Calculated properties

SrMgCr2O8 in P-3m1, electrons
functional: HSE06 with spin–orbit coupling
remark: The electrons are so heavy that they may hop rather than move in bands, which the calculation assumes
Seebeck coefficient at room temperature and a carrier concentration of 1e+18 cm⁻³: -786 μV K⁻¹
Seebeck coefficient at room temperature and a carrier concentration of 1e+19 cm⁻³: -587 μV K⁻¹
Seebeck coefficient at room temperature and a carrier concentration of 1e+20 cm⁻³: -389 μV K⁻¹
Seebeck coefficient at room temperature and a carrier concentration of 1e+21 cm⁻³: -190 μV K⁻¹

MgO in No. 225, mobile holes (h⁺)
functional: HSE06 with spin–orbit coupling
Seebeck coefficient at room temperature and a carrier concentration of 1e+18 cm⁻³: 688 μV K⁻¹
Seebeck coefficient at room temperature and a carrier concentration of 1e+19 cm⁻³: 490 μV K⁻¹
Seebeck coefficient at room temperature and a carrier concentration of 1e+20 cm⁻³: 297 μV K⁻¹
Seebeck coefficient at room temperature and a carrier concentration of 1e+21 cm⁻³: 129 μV K⁻¹

InSbSe2 in No. 166, CB electrons
functional: HSE06 with spin–orbit coupling
Seebeck coefficient at room temperature and a carrier concentration of 1e+18 cm⁻³: -4 μV K⁻¹
Seebeck coefficient at room temperature and a carrier concentration of 1e+19 cm⁻³: -16 μV K⁻¹
Seebeck coefficient at room temperature and a carrier concentration of 1e+20 cm⁻³: -62 μV K⁻¹
Seebeck coefficient at room temperature and a carrier concentration of 1e+21 cm⁻³: -29 μV K⁻¹

ordered Zr0.5Ti0.5O2 in No. 88, mobile holes (h⁺)
functional: HSE06 with spin–orbit coupling
Seebeck coefficient at room temperature and a carrier concentration of 1e+18 cm⁻³: 653 μV K⁻¹
Seebeck coefficient at room temperature and a carrier concentration of 1e+19 cm⁻³: 455 μV K⁻¹
Seebeck coefficient at room temperature and a carrier concentration of 1e+20 cm⁻³: 264 μV K⁻¹
Seebeck coefficient at room temperature and a carrier concentration of 1e+21 cm⁻³: 122 μV K⁻¹

KI in No. 225, mobile holes (h⁺)
functional: r2SCAN with spin–orbit coupling
Seebeck coefficient at room temperature and a carrier concentration of 1e+18 cm⁻³: 613 μV K⁻¹
Seebeck coefficient at room temperature and a carrier concentration of 1e+19 cm⁻³: 415 μV K⁻¹
Seebeck coefficient at room temperature and a carrier concentration of 1e+20 cm⁻³: 224 μV K⁻¹
Seebeck coefficient at room temperature and a carrier concentration of 1e+21 cm⁻³: 77 μV K⁻¹

Ba2MgB2S6 in No. 12, CB electrons
functional: HSE06 with spin–orbit coupling
Seebeck coefficient at room temperature and a carrier concentration of 1e+18 cm⁻³: -528 μV K⁻¹
Seebeck coefficient at room temperature and a carrier concentration of 1e+19 cm⁻³: -332 μV K⁻¹
Seebeck coefficient at room temperature and a carrier concentration of 1e+20 cm⁻³: -148 μV K⁻¹
Seebeck coefficient at room temperature and a carrier concentration of 1e+21 cm⁻³: -31 μV K⁻¹

ordered Mg0.5Hg0.25Cd0.25S in No. 121, CB electrons
functional: r2SCAN with spin–orbit coupling
Seebeck coefficient at room temperature and a carrier concentration of 1e+18 cm⁻³: -300 μV K⁻¹
Seebeck coefficient at room temperature and a carrier concentration of 1e+19 cm⁻³: -126 μV K⁻¹
Seebeck coefficient at room temperature and a carrier concentration of 1e+20 cm⁻³: -34 μV K⁻¹

ordered Ba0.5Sr0.5Nb2O6 in No. 123, CB electrons
functional: r2SCAN with spin–orbit coupling
Seebeck coefficient at room temperature and a carrier concentration of 1e+18 cm⁻³: -538 μV K⁻¹
Seebeck coefficient at room temperature and a carrier concentration of 1e+19 cm⁻³: -344 μV K⁻¹
Seebeck coefficient at room temperature and a carrier concentration of 1e+20 cm⁻³: -175 μV K⁻¹
Seebeck coefficient at room temperature and a carrier concentration of 1e+21 cm⁻³: -61 μV K⁻¹

YNb3S6 in No. 193, mobile holes (h⁺)
functional: r2SCAN with spin–orbit coupling
remark: The undoped crystal's own electrons and holes change the coefficient by 10 μV/K or more up to 10¹⁸ per cm³ at 600 K and up to 10¹⁹ at 900 K, and the second set's often at heavier doping and lower temperature too. Those values hang on the gap, and on giving electrons and holes the same relaxation time. r2SCAN usually makes a gap too narrow. HSE06 gives these bands a gap of 0.85 eV
Seebeck coefficient at room temperature and a carrier concentration of 1e+18 cm⁻³: 406 μV K⁻¹
Seebeck coefficient at room temperature and a carrier concentration of 1e+19 cm⁻³: 215 μV K⁻¹
Seebeck coefficient at room temperature and a carrier concentration of 1e+20 cm⁻³: 75 μV K⁻¹
Seebeck coefficient at room temperature and a carrier concentration of 1e+21 cm⁻³: 39 μV K⁻¹

2H-MoTe2 in No. 194, CB electrons
functional: HSE06 with spin–orbit coupling
Seebeck coefficient at room temperature and a carrier concentration of 1e+18 cm⁻³: -569 μV K⁻¹
Seebeck coefficient at room temperature and a carrier concentration of 1e+19 cm⁻³: -372 μV K⁻¹
Seebeck coefficient at room temperature and a carrier concentration of 1e+20 cm⁻³: -189 μV K⁻¹
Seebeck coefficient at room temperature and a carrier concentration of 1e+21 cm⁻³: -69 μV K⁻¹

SrGa2Te4 in I422, electrons
functional: r2SCAN with spin–orbit coupling
remark: The undoped crystal's own electrons and holes change the coefficient by 10 μV/K or more up to 10¹⁸ per cm³ at 600 K and up to 10¹⁹ at 900 K, and the second set's often at heavier doping and lower temperature too. Those values hang on the gap, and on giving electrons and holes the same relaxation time. r2SCAN usually makes a gap too narrow. HSE06 gives these bands a gap of 0.71 eV
Seebeck coefficient at room temperature and a carrier concentration of 1e+18 cm⁻³: -301 μV K⁻¹
Seebeck coefficient at room temperature and a carrier concentration of 1e+19 cm⁻³: -126 μV K⁻¹
Seebeck coefficient at room temperature and a carrier concentration of 1e+20 cm⁻³: -33 μV K⁻¹

ordered CaHf0.5Zr0.5O3 in No. 14, CB electrons
functional: r2SCAN with spin–orbit coupling
Seebeck coefficient at room temperature and a carrier concentration of 1e+18 cm⁻³: -497 μV K⁻¹
Seebeck coefficient at room temperature and a carrier concentration of 1e+19 cm⁻³: -303 μV K⁻¹
Seebeck coefficient at room temperature and a carrier concentration of 1e+20 cm⁻³: -145 μV K⁻¹
Seebeck coefficient at room temperature and a carrier concentration of 1e+21 cm⁻³: -75 μV K⁻¹

AlSiP in No. 156, CB electrons
functional: HSE06 with spin–orbit coupling
Seebeck coefficient at room temperature and a carrier concentration of 1e+18 cm⁻³: -490 μV K⁻¹
Seebeck coefficient at room temperature and a carrier concentration of 1e+19 cm⁻³: -294 μV K⁻¹
Seebeck coefficient at room temperature and a carrier concentration of 1e+20 cm⁻³: -121 μV K⁻¹
Seebeck coefficient at room temperature and a carrier concentration of 1e+21 cm⁻³: -38 μV K⁻¹

Ga2SbP in I-42d, electrons
functional: r2SCAN with spin–orbit coupling
Seebeck coefficient at room temperature and a carrier concentration of 1e+18 cm⁻³: -469 μV K⁻¹
Seebeck coefficient at room temperature and a carrier concentration of 1e+19 cm⁻³: -276 μV K⁻¹
Seebeck coefficient at room temperature and a carrier concentration of 1e+20 cm⁻³: -117 μV K⁻¹
Seebeck coefficient at room temperature and a carrier concentration of 1e+21 cm⁻³: -43 μV K⁻¹

GeO2 in No. 40, CB electrons
functional: r2SCAN with spin–orbit coupling
Seebeck coefficient at room temperature and a carrier concentration of 1e+18 cm⁻³: -402 μV K⁻¹
Seebeck coefficient at room temperature and a carrier concentration of 1e+19 cm⁻³: -212 μV K⁻¹
Seebeck coefficient at room temperature and a carrier concentration of 1e+20 cm⁻³: -68 μV K⁻¹

Sr3LaTa3O12 in R3m, holes
functional: HSE06 with spin–orbit coupling
Seebeck coefficient at room temperature and a carrier concentration of 1e+18 cm⁻³: 645 μV K⁻¹
Seebeck coefficient at room temperature and a carrier concentration of 1e+19 cm⁻³: 448 μV K⁻¹
Seebeck coefficient at room temperature and a carrier concentration of 1e+20 cm⁻³: 265 μV K⁻¹
Seebeck coefficient at room temperature and a carrier concentration of 1e+21 cm⁻³: 125 μV K⁻¹

W2MoSe4S2 in P3m1, electrons
functional: r2SCAN with spin–orbit coupling
remark: The undoped crystal's own electrons and holes change the coefficient by 10 μV/K or more up to 10¹⁸ per cm³ at 600 K and up to 10¹⁹ at 900 K, and the second set's often at heavier doping and lower temperature too. Those values hang on the gap, and on giving electrons and holes the same relaxation time. r2SCAN usually makes a gap too narrow. HSE06 gives these bands a gap of 0.84 eV
Seebeck coefficient at room temperature and a carrier concentration of 1e+18 cm⁻³: -464 μV K⁻¹
Seebeck coefficient at room temperature and a carrier concentration of 1e+19 cm⁻³: -266 μV K⁻¹
Seebeck coefficient at room temperature and a carrier concentration of 1e+20 cm⁻³: -82 μV K⁻¹
Seebeck coefficient at room temperature and a carrier concentration of 1e+21 cm⁻³: -38 μV K⁻¹

Zn3BeS4 in No. 121, CB electrons
functional: HSE06 with spin–orbit coupling
Seebeck coefficient at room temperature and a carrier concentration of 1e+18 cm⁻³: -311 μV K⁻¹
Seebeck coefficient at room temperature and a carrier concentration of 1e+19 cm⁻³: -134 μV K⁻¹
Seebeck coefficient at room temperature and a carrier concentration of 1e+20 cm⁻³: -49 μV K⁻¹

Ca4Sb2S in No. 122, mobile holes (h⁺)
functional: r2SCAN with spin–orbit coupling
Seebeck coefficient at room temperature and a carrier concentration of 1e+18 cm⁻³: 381 μV K⁻¹
Seebeck coefficient at room temperature and a carrier concentration of 1e+19 cm⁻³: 197 μV K⁻¹
Seebeck coefficient at room temperature and a carrier concentration of 1e+20 cm⁻³: 81 μV K⁻¹
Seebeck coefficient at room temperature and a carrier concentration of 1e+21 cm⁻³: 30 μV K⁻¹

Y4N2Te2S in No. 12, mobile holes (h⁺)
functional: r2SCAN with spin–orbit coupling
remark: The undoped crystal's own electrons and holes change the coefficient by 10 μV/K or more up to 10¹⁸ per cm³ at 900 K, and the second set's often at heavier doping and lower temperature too. Those values hang on the gap, and on giving electrons and holes the same relaxation time. r2SCAN usually makes a gap too narrow. HSE06 gives these bands a gap of 1.51 eV
Seebeck coefficient at room temperature and a carrier concentration of 1e+18 cm⁻³: 478 μV K⁻¹
Seebeck coefficient at room temperature and a carrier concentration of 1e+19 cm⁻³: 285 μV K⁻¹
Seebeck coefficient at room temperature and a carrier concentration of 1e+20 cm⁻³: 116 μV K⁻¹
Seebeck coefficient at room temperature and a carrier concentration of 1e+21 cm⁻³: 40 μV K⁻¹

Sr2SnO2Se2 in No. 12, mobile holes (h⁺)
functional: r2SCAN with spin–orbit coupling
Seebeck coefficient at room temperature and a carrier concentration of 1e+18 cm⁻³: 624 μV K⁻¹
Seebeck coefficient at room temperature and a carrier concentration of 1e+19 cm⁻³: 425 μV K⁻¹
Seebeck coefficient at room temperature and a carrier concentration of 1e+20 cm⁻³: 230 μV K⁻¹
Seebeck coefficient at room temperature and a carrier concentration of 1e+21 cm⁻³: 74 μV K⁻¹

TeSe2 in No. 166, CB electrons
functional: HSE06 with spin–orbit coupling
Seebeck coefficient at room temperature and a carrier concentration of 1e+18 cm⁻³: -195 μV K⁻¹
Seebeck coefficient at room temperature and a carrier concentration of 1e+19 cm⁻³: -71 μV K⁻¹
Seebeck coefficient at room temperature and a carrier concentration of 1e+20 cm⁻³: -25 μV K⁻¹

NaNdSe2 in No. 166, CB electrons
functional: r2SCAN with spin–orbit coupling
Seebeck coefficient at room temperature and a carrier concentration of 1e+18 cm⁻³: -521 μV K⁻¹
Seebeck coefficient at room temperature and a carrier concentration of 1e+19 cm⁻³: -324 μV K⁻¹
Seebeck coefficient at room temperature and a carrier concentration of 1e+20 cm⁻³: -145 μV K⁻¹
Seebeck coefficient at room temperature and a carrier concentration of 1e+21 cm⁻³: -39 μV K⁻¹

ordered CuGaTe1.5Se0.5 in No. 5, mobile holes (h⁺)
functional: r2SCAN with spin–orbit coupling
remark: The undoped crystal's own electrons and holes change the coefficient by 10 μV/K or more up to 10¹⁹ per cm³ at 900 K, and the second set's often at heavier doping and lower temperature too. Those values hang on the gap, and on giving electrons and holes the same relaxation time. r2SCAN usually makes a gap too narrow. HSE06 gives these bands a gap of 1.19 eV
Seebeck coefficient at room temperature and a carrier concentration of 1e+18 cm⁻³: 437 μV K⁻¹
Seebeck coefficient at room temperature and a carrier concentration of 1e+19 cm⁻³: 251 μV K⁻¹
Seebeck coefficient at room temperature and a carrier concentration of 1e+20 cm⁻³: 103 μV K⁻¹
Seebeck coefficient at room temperature and a carrier concentration of 1e+21 cm⁻³: 40 μV K⁻¹

LiYW2O8 in No. 13, CB electrons
functional: HSE06 with spin–orbit coupling
remark: The electrons are so heavy that they may hop rather than move in bands, which the calculation assumes
Seebeck coefficient at room temperature and a carrier concentration of 1e+18 cm⁻³: -701 μV K⁻¹
Seebeck coefficient at room temperature and a carrier concentration of 1e+19 cm⁻³: -503 μV K⁻¹
Seebeck coefficient at room temperature and a carrier concentration of 1e+20 cm⁻³: -308 μV K⁻¹
Seebeck coefficient at room temperature and a carrier concentration of 1e+21 cm⁻³: -135 μV K⁻¹

Ta2Ru3Sn2 in No. 160, CB electrons
functional: r2SCAN with spin–orbit coupling
remark: The undoped crystal's own electrons and holes change the coefficient by 10 μV/K or more up to 10¹⁸ per cm³ at 600 K and up to 10¹⁹ at 900 K, and the second set's often at heavier doping and lower temperature too. Those values hang on the gap, and on giving electrons and holes the same relaxation time. HSE06 gives these bands a gap of 0.84 eV
Seebeck coefficient at room temperature and a carrier concentration of 1e+18 cm⁻³: -455 μV K⁻¹
Seebeck coefficient at room temperature and a carrier concentration of 1e+19 cm⁻³: -261 μV K⁻¹
Seebeck coefficient at room temperature and a carrier concentration of 1e+20 cm⁻³: -98 μV K⁻¹
Seebeck coefficient at room temperature and a carrier concentration of 1e+21 cm⁻³: -35 μV K⁻¹

KCuThS3 in No. 63, CB electrons
functional: HSE06 with spin–orbit coupling
Seebeck coefficient at room temperature and a carrier concentration of 1e+18 cm⁻³: -488 μV K⁻¹
Seebeck coefficient at room temperature and a carrier concentration of 1e+19 cm⁻³: -292 μV K⁻¹
Seebeck coefficient at room temperature and a carrier concentration of 1e+20 cm⁻³: -123 μV K⁻¹
Seebeck coefficient at room temperature and a carrier concentration of 1e+21 cm⁻³: -30 μV K⁻¹

Zn3(AsO4)2 in P21/c, electrons
functional: r2SCAN with spin–orbit coupling
Seebeck coefficient at room temperature and a carrier concentration of 1e+18 cm⁻³: -361 μV K⁻¹
Seebeck coefficient at room temperature and a carrier concentration of 1e+19 cm⁻³: -175 μV K⁻¹
Seebeck coefficient at room temperature and a carrier concentration of 1e+20 cm⁻³: -51 μV K⁻¹

Sc6MoO12 in R-3, holes
functional: r2SCAN with spin–orbit coupling
Seebeck coefficient at room temperature and a carrier concentration of 1e+18 cm⁻³: 694 μV K⁻¹
Seebeck coefficient at room temperature and a carrier concentration of 1e+19 cm⁻³: 497 μV K⁻¹
Seebeck coefficient at room temperature and a carrier concentration of 1e+20 cm⁻³: 308 μV K⁻¹
Seebeck coefficient at room temperature and a carrier concentration of 1e+21 cm⁻³: 144 μV K⁻¹

AsSe2 in No. 12, mobile holes (h⁺)
functional: HSE06 with spin–orbit coupling
Seebeck coefficient at room temperature and a carrier concentration of 1e+18 cm⁻³: 486 μV K⁻¹
Seebeck coefficient at room temperature and a carrier concentration of 1e+19 cm⁻³: 289 μV K⁻¹
Seebeck coefficient at room temperature and a carrier concentration of 1e+20 cm⁻³: 103 μV K⁻¹
Seebeck coefficient at room temperature and a carrier concentration of 1e+21 cm⁻³: 38 μV K⁻¹

AuAlTe2 in No. 49, mobile holes (h⁺)
functional: HSE06 with spin–orbit coupling
Seebeck coefficient at room temperature and a carrier concentration of 1e+18 cm⁻³: 409 μV K⁻¹
Seebeck coefficient at room temperature and a carrier concentration of 1e+19 cm⁻³: 218 μV K⁻¹
Seebeck coefficient at room temperature and a carrier concentration of 1e+20 cm⁻³: 75 μV K⁻¹
Seebeck coefficient at room temperature and a carrier concentration of 1e+21 cm⁻³: 39 μV K⁻¹

Sr3PN in Pm-3m, electrons
functional: HSE06 with spin–orbit coupling
Seebeck coefficient at room temperature and a carrier concentration of 1e+18 cm⁻³: -427 μV K⁻¹
Seebeck coefficient at room temperature and a carrier concentration of 1e+19 cm⁻³: -235 μV K⁻¹
Seebeck coefficient at room temperature and a carrier concentration of 1e+20 cm⁻³: -84 μV K⁻¹
Seebeck coefficient at room temperature and a carrier concentration of 1e+21 cm⁻³: -25 μV K⁻¹